Simulation summary

formula; symmetry; system; functional; remark; result
Hf4Cr3C2N5; R3m; Zr substituting for Hf (site 3 of 4), 8.33% Zr; LDA; -; "density of states within about 0.4 eV of the Fermi level 0.426 states/eV per atom; spin polarisation near the Fermi level 26.09 %; net spin moment of the cell 16.16 μB; largest spin moment on one atom 2.015 μB"
rhombohedral ZrTi₃CrC₅; R3m, rhombohedral; -; PBEsol; -; density of states within about 0.4 eV of the Fermi level 0.364 states/eV per atom
CaCr2B6; Immm; neutral N interstitial, 27-atom cell; LDA; -; density of states within about 0.4 eV of the Fermi level 0.432 states/eV per atom
hexagonal Ta₂VMn₃; P6₃/mmc, hexagonal; -; GAM; doubtful; "density of states within about 0.4 eV of the Fermi level 0.918 states/eV per atom; spin polarisation near the Fermi level 29.03 %; largest spin moment on one atom 2.061 μB"
La2Cu2Ga; P4/mbm; In substituting for Ga, 1 in 6; LDA; -; density of states within about 0.4 eV of the Fermi level 0.765 states/eV per atom
tetragonal WCoNi₂; I4̄m2, tetragonal; neutral vacant Ni site (Va_Ni) (site 1 of 2), 32 atoms/cell; r2SCAN-L; -; density of states within about 0.4 eV of the Fermi level 0.775 states/eV per atom
Si5C3; P3m1; neutral Si-on-C antisite (site 2 of 3), 32-atom cell; LDA; -; density of states within about 0.4 eV of the Fermi level 0.147 states/eV per atom
NbCo; P63/mmc; -; r2SCAN; -; density of states within about 0.4 eV of the Fermi level 1.127 states/eV per atom